Computed values

Compound & Symmetry & System & lab value & Theory & Remark & Result \\
\hline
In3GaPAs3 & P1 & neutral missing As atom (V_As) (next to 4 In), supercell size: 32 atoms, reference: pure elements & - & r²SCAN & - & formation enthalpy 2.67 eV \\
W2MoTe6 & P-6m2 & Bi substitutional on Mo (Bi_Mo), substitution level 1/4 & - & HSE & doubtful: the moment doesn't fit the electron count, so bands are partly filled on this k-mesh & calculated gap between the highest occupied and lowest unoccupied levels 0.000 eV; net spin magnetization integrated over the cell 2.5 Bohr magnetons; largest local spin magnetic moment μ_spin 0.412 Bohr magnetons \\
(100) ScNiAlN surface & P4/nmm & 9.9-Å-thick slab & - & MS-B86bl & - & work function Φ 3.46 eV \\
Ba3TiSn2O9 & P-3m1 & La substitutional on Ba (La_Ba) (site 1 of 2), substitution level 1/6 & - & r²SCAN & - & a-axis lattice constant 5.808 Å; cell parameter along the c axis 7.081 Å; average distance from the impurity site to the 12 nearest atoms 2.836 Å; ΔV/V (per-atom volumes) 0.807 % \\
Ba3Nb4O12 & Im-3m & neutral missing Nb atom (V_Nb), 38-site supercell & - & r²SCAN & - & average outward displacement of the defect's nearest neighbors 0.176 Å; maximum change in position of a host atom 0.263 Å \\
InAl5P4Sb2 & P3m1 & neutral In on the P site (In_P) (site 4 of 4), 48-site supercell & - & HISS & - & mean density of states in a window of roughly ±0.4 eV centred on E_F 0.124 states/eV per atom \\
(101) TiW2 surface & I4/mmm & 11.9-Å-thick slab & - & HSE12s & - & work function Φ 4.00 eV \\
wurtz-stannite Cu2CdSiS4 & - & - & band gap = 2.45 eV (orthorhombic) & DD-RSH-CAM & - & calculated largest gap near E_F 2.960 eV; calculated gap between the highest occupied and lowest unoccupied levels 2.960 eV \\
(110) NbW3Mo2 surface & Imma & 8.1-Å-thick slab & - & rev-vdW-DF2 & doubtful: it includes the strain energy of another functional's geometry & surface energy σ 3.69 J/m² \\
(11-20) LiInSe2 surface & R-3m & 11.7-Å-thick slab & bulk LiInSe2 (orthorhombic, Pna21): band gap = 2.86 eV (direct) & HISS & - & calculated energy band gap 2.38 eV \\
Cd2In3AlO8 & R-3m & Sn substituting for In, 1 in 6 & - & LDA & doubtful: it includes the strain energy of another functional's geometry & substitution energy 0.06 eV \\
(101) InSb surface & P42/mnm & 12.0-Å-thick slab & InSb (F-43m): ionisation energy = 4.77 eV (photothreshold) & LDA & - & VBM depth below vacuum 4.85 eV \\
AgZn2Ga & R3m & (11-20) surface, 7.3 Å film & - & HSE & - & work function Φ 4.02 eV \\
NaBe4As3 & R-3m & neutral missing Na atom (V_Na), supercell size: 32 atoms, reference: pure elements & - & LDA & doubtful: it includes the strain energy of another functional's geometry & formation enthalpy 1.83 eV \\
Mg2In7 & P-31m & (10-10) surface, 10.3 Å film & - & PET-OMat-S (machine-learned potential) & - & surface energy σ 0.43 J/m² \\
BaRh2In9 & P6/mmm & Ge substituting for In (10-fold site), 1 in 18 & - & r2SCAN+SOC & - & mean density of states in a window of roughly ±0.4 eV centred on E_F 0.303 states/eV per atom \\